Simulation summary

According to r2SCAN+rVV10, monoclinic Th(SO₄)₂·9H₂O (P2₁/m) has a calculated energy band gap of 5.70 eV.
According to hybrid DFT (HSE06), triclinic C₁₂H₁₄N₂O₄Zn (P1̄) has a calculated minimum vertical gap between the valence and conduction bands of 2.57 eV and a calculated Eg^SOC of 2.57 eV.
At the DFT (r2SCAN) level, tetragonal CoRh₂Pt₉ (P4/mmm) (remark: metallic, and in good metals electrons carry most of the heat) shows a ratio of bulk to shear moduli (K/G) of 2.94, a longitudinal acoustic velocity of 4.44 km s⁻¹, a transverse speed of sound of 2.15 km s⁻¹, an average sound velocity of 2.41 km s⁻¹, a θ_Debye of 293 K and a minimal lattice thermal conductivity (k_min) of 0.81 W m⁻¹ K⁻¹.
At the r2SCAN+rVV10 level, rhombohedral InSnSe₂ (R3̄m) shows a wavelength of the dip in reflectivity of 510 nm and a dip reflectivity R_dip of 45 %.
At the DFT (r2SCAN) level, tetragonal PaNiBN (P4/nmm) shows an ε2 at 0.5 eV excluding the intraband (Drude) term of 37, an ε2 at 0.75 eV excluding the intraband (Drude) term of 42, an ε2 at 1 eV excluding the intraband (Drude) term of 29, an ε2 at 1.25 eV excluding the intraband (Drude) term of 28, an ε2 at 1.5 eV excluding the intraband (Drude) term of 27 and an ε2 at 2 eV excluding the intraband (Drude) term of 17.
According to DFT (r2SCAN), tetragonal Ti₂MnIr (P4/mmm) has an unscreened free-electron (Drude) plasma energy of 3.55 eV, a minimum principal-axis bare plasma energy ħω_p,min of 3.40 eV, a lowest-energy plasmon of 14.33 eV, a fraction of incident sunlight absorbed by an opaque specimen of 42 %, a visible light transmission (VLT) through a 10 nm film of 10 % and a hyperbolic spectral bandwidth Δ(ħω) of 0.00 eV.
At the DFT (r2SCAN) level, tetragonal Pd₅InSe (P4/mmm) shows a V/N of 16.5 Å³ per atom.
At the DFT (r2SCAN) level, cubic K₂PtPaO₆ (Fm3̄m) shows a reflectance at 450 nm of 18 %, a reflectance at 550 nm of 13 %, a reflectance at 633 nm of 11 % and a reflectance at 650 nm of 10 %.
According to r2SCAN+rVV10, tetragonal Cs₂ZrBr₅Cl (I4mm) has an energy separation between the two highest valence bands of 0.02 eV.
At the DFT (r2SCAN) level, monoclinic Y₅TaN₆ (C2/m) shows an ε′(633 nm) of -0.08 and an ε2 at 633 nm of 1.1.
At the DFT (r2SCAN) level, orthorhombic BaSr₅Mg₆ (Cmmm) shows a V/N of 37.7 Å³ per atom.
According to DFT (r2SCAN), hexagonal Co₅Ge₂ (P6₃cm) has a magnetisation μ0M of 0.91 T and a Fermi-level spin polarization of -53 %.
At the DFT (r2SCAN) level, monoclinic CaAu₂(SO₄)₄ (C2/m) shows an electron effective mass mn* (density of states) of 16 m0, a Nc at 300 K of 1.6e+21 per cm³, an energy separation to the next conduction band of 0.07 eV, a hole effective mass of 12 m0, a m*_DOS,h of 13 m0 and an effective valence band density of states (300 K) of 1.2e+21 per cm³.
At the DFT (r2SCAN) level, orthorhombic Eu₃BiV₄O₁₆ (C222) shows a number of electrons in occupied 6p states per Bi atom of 1.1, an occupied Bi 6p band center relative to the valence band maximum of -3.97 eV, a number of electrons in occupied 3d states per V atom of 2.9, an occupied V 3d band center relative to the valence band maximum of -3.22 eV, a number of electrons in occupied 2p states per O atom of 4.8 and an occupied O 2p band center relative to the valence band maximum of -2.21 eV.
According to r2SCAN shifted to the HSE06 gap, monoclinic Ce₂MnO₂S₂ (C2/m) has a photon energy hν at the 1 per micron onset of direct absorption of 3.03 eV, a calculated energy difference ΔE (absorption onset minus band gap) of 0.33 eV, a photon energy hν at the 10 per micron onset of direct absorption of 3.24 eV, a direct absorption coefficient at 589 nm of 0.00 per μm and an ideal solar cell efficiency for a 0.5 μm thick absorber with direct absorption only of 3.7 %.
According to DFT (r2SCAN), hexagonal Mn₆ZnP₄ (P6̄m2) has a Mn 3d partial density of states at the Fermi level per eV per Mn atom of 0.67, a Zn 3d partial density of states at the Fermi level per eV per Zn atom of 0.010 and a P 3p partial density of states at the Fermi level per eV per P atom of 0.17.
According to DFT (r2SCAN), HfCoSn (P-62m) has a resistivity × MFP, worst axis of 257 ×10⁻¹⁶ Ω m².
According to r2SCAN+rVV10, orthorhombic BaPb₂S₃ (Immm) has an effective mass of electrons of 0.33 m0.
According to DFT (r2SCAN), orthorhombic Ba₄PdZn₃ (Pmm2) has a resistivity × MFP, worst axis of 72.8 ×10⁻¹⁶ Ω m².
According to DFT (r2SCAN), rhombohedral Rb₂CeW₃O₁₂ (R3̄m) has an electric field gradient Vzz at Rb of -0.64 ×10²¹ V/m², a (Vxx − Vyy)/Vzz at the Rb site of 0.00, a magnitude of the Rb quadrupole coupling constant of 2.07 MHz, a highest pure quadrupole resonance frequency of rubidium of 1.04 MHz, an electric field gradient Vzz at Ce of 4.75 ×10²¹ V/m² and a (Vxx − Vyy)/Vzz at the Ce site of 0.00.
At the r2SCAN+U level, rhombohedral Fe₃V₂W(PO₄)₆ (R3) shows an elastic constant C11 of 243 GPa, an elastic constant C12 of 117 GPa, an elastic constant C13 of 97.7 GPa, an elastic constant C33 of 186 GPa, an elastic constant C44 of 64.6 GPa and an elastic constant C14 of 0.9 GPa.
At the DFT (r2SCAN) level, orthorhombic RbAlSiO₄ (Pna2₁) shows an elastic constant C44 of 46.0 GPa, an elastic constant C55 of 21.7 GPa and an elastic constant C66 of 38.7 GPa.
At the DFT (r2SCAN) level, tetragonal La₂Pt₄Sn₃Sb (P4̄m2) shows a Fermi-level density of states of 0.52 per eV per atom.
At the r2SCAN + SOC level, rhombohedral Ca₄MnNb₃N₈ (R3̄m) shows a Mn orbital moment for magnetization along the b axis of -0.010 μB, a Nb orbital moment for magnetization along the b axis of -0.003 μB, an orbital moment per Mn atom for M ∥ [1 0.50 0.06] of -0.009 μB and an orbital moment per Nb atom for M ∥ [1 0.50 0.06] of -0.003 μB.